Computed values

Within LDA, rhombohedral V₃BiSb (R-3m, rhombohedral) (remark: doubtful: the cell and its end members may not have kept one structure) is found to have a mixing energy relative to V₃Sb₂ and V₃Bi₂ in the R-3m structure of 24.69 meV per atom.

Within PBEsol, MoSi2-type Au₂Al (001) (I4/mmm, tetragonal) (17.5 Å film) is found to have a DOS within ~0.2 eV of EF of 0.252 states/eV per atom.

Within PBEsol, orthorhombic ordered Hf₀.₈Zr₀.₂N (010) (Immm, orthorhombic) (4.5 Å film) is found to have a DOS within ~0.2 eV of EF of 0.453 states/eV per atom.

Within PBEsol, Ag5AuInSn (I212121) is found to have a theoretical density of 11.19 g cm⁻³, an average nearest-neighbor distance ⟨dNN⟩ of 2.924 angstrom, a cell length a of 5.876 angstrom, a unit-cell parameter b of 5.884 angstrom, a c-axis length of 16.65 angstrom and an average distance between Ag and its 12 nearest neighbours of 2.941 angstrom.

Within optB86b-vdW, polar orthorhombic HfO₂ (100) (Pca2₁, orthorhombic) (10.4 Å film) (remark: doubtful: the cells may differ in a second way, such as a distortion that only some of them made, so their differences needn't come from the stated change) is found to have a theoretical electronic band gap of 4.10 eV. As measured, bulk HfO2 (monoclinic, P21/c) has a band gap of 5.7 eV.

An atomically thin sheet of monoclinic Sb₄SSe₃Te₂ (Cm, monoclinic) (2 layers) was studied in r2SCAN+rVV10 (remark: doubtful), where its CBM depth below vacuum equals 5.38 eV.

Within SCAN, CuPt-ordered GaP₀.₅As₀.₅ (11-20) (R3m, rhombohedral) (5.9 Å film) is found to have an ionization energy of 5.40 eV.

monoclinic PdNi₃Si₄ (010) (P2₁/m, monoclinic) (3.4 Å film) was studied in r2SCAN (remark: doubtful: it includes the strain energy of another functional's geometry), where its surface formation energy equals 1.68 J/m^2.

A Sb atom occupying a S lattice site (Sb_S) (site 1 of 3) in trigonal Zn₆S₃SeTe₂ (P3m1, trigonal) (1 in 9) was studied in PBE, where its cell length a equals 4.065 angstrom, its c-axis length equals 20.17 angstrom, its ⟨dNN⟩ (dopant site, 4-fold coordination) equals 2.574 angstrom and its relative change in volume per atom equals 1.679 %.

Within r2SCAN+D3(BJ), an atomically thin sheet of monoclinic Bi₂Sb₂SeTe₅ (C2/m, monoclinic) (1 layer) is found to have a CBM depth below vacuum of 4.40 eV.

orthorhombic TaVN₂ (Imm2, orthorhombic) was studied in MACE-MPA-0 (machine-learned potential), where its atomic volume equals 10.0 Å³ per atom.

Within PBE, HfGeO4 (I41/a) (remark: doubtful: it includes the strain energy of another functional's geometry) is found to have a formation energy of -2.57 eV per atom.

Within r2SCAN, orthorhombic Li₂CdSnS₄ (Pmn2₁, orthorhombic) is found to have a relative permittivity εr (electronic contribution, averaged over directions) of 4.638 and an orientationally averaged refractive index in the long-wavelength limit of 2.154.

Within PBEsol, monoclinic CoNiGeSi (P2₁, monoclinic) is found to have an atomic volume of 11.5 Å³ per atom.

Within PBEsol, tetragonal NbC (I4/mmm, tetragonal) is found to have a ρλ along the c-axis of 7.055 10⁻¹⁶ Ω m².

A Mn atom occupying a Mg lattice site (Mn_Mg) (site 3 of 3) in monoclinic ordered MgSe₀.₄Te₀.₆ (C2/m, monoclinic) (1 in 15) was studied in r2SCAN, where its energy of substitution equals 1.02 eV.

Within RPBE, rhombohedral Mg₂HgZnTe₄ (11-20) (R3m, rhombohedral) (11.4 Å film) is found to have an ionization energy of 5.26 eV.

Within PET-OMat-S (machine-learned potential), cubic MgLiBi (110) (F-43m, cubic) (6.9 Å film) is found to have a surface formation energy of 0.41 J/m^2.

Within r2SCAN, monoclinic NaNiO₂ (100) (10.1 Å film) is found to have a net magnetic moment μ of 0.25 μ_B/atom.

Within PBE, the (001) surface of rock-salt HfC (Fm-3m) (20.7 Å film) is found to have a DOS within ~0.2 eV of EF of 0.113 states/eV per atom.

Sc3In2N5 (R-3m) was studied in r2SCAN, where its atomic volume equals 11.9 Å³ per atom.

An atomically thin sheet of hexagonal BN (P-6m2, hexagonal) (2 layers) was studied in rev-vdW-DF2, where its cleavage energy equals 0.38 J/m^2.

Within PBEsol, CsCl-type RbI (110) (Pm-3m, cubic) (15.4 Å film) is found to have an average nearest-neighbor distance ⟨dNN⟩ of 3.738 angstrom, a film thickness (nucleus to nucleus) of 12.36 angstrom and a smallest interatomic separation of 3.699 angstrom.

Within PBE+D3(BJ), hexagonal CaHCl (11-20) (P6₃/mmc, hexagonal) (5.8 Å film) is found to have a theoretical electronic band gap of 2.87 eV.

Within PBEsol, Mo3S4SeTe (Cm) is found to have an effective mass of electrons of 0.64 m0.

Within rev-vdW-DF2, an atomically thin sheet of rhombohedral GeSb₂Se₄ (R3m, rhombohedral) (1 layer) (remark: doubtful) is found to have an ionization energy of 5.81 eV.

Within r2SCAN, monoclinic ordered NiGe₀.₅Si₀.₅ (001) (P2₁/m, monoclinic) (5.7 Å film) is found to have a theoretical electronic band gap of 0.00 eV.

monoclinic SrMgO₄ (P2₁/c, monoclinic) was studied in PBEsol, where its formation energy equals -1.86 eV per atom.

Within PBE, NaCrN2 (I-42d) is found to have a cell length a of 5.119 angstrom and a c-axis length of 8.258 angstrom.

An In atom occupying a Mo lattice site (In_Mo) (next to 6 Se) in trigonal NbMoSSe₃ (P3m1, trigonal) (1 in 6) was studied in rev-vdW-DF2, where its energy of substitution equals 3.76 eV.

Within vdW-DF-C09, trigonal Au₅CuSn₆ (P-3m1, trigonal) (remark: doubtful: it includes the strain energy of another functional's geometry) is found to have a formation energy of -0.09 eV per atom.

The (11-20) surface of Cd2AsBr (P3m1) (8.9 Å film) was studied in PBE+D3(BJ), where its ionization energy equals 5.12 eV.